Computed values

Compound; Symmetry; Case; Method; Result
Ti₂CdI₄; No. 12; +1.6% biaxial strain parallel to (001); LAK; calculated band gap 0.00 eV
ZnPd2In; P4/mmm; -; LDA; formation energy -0.54 eV per atom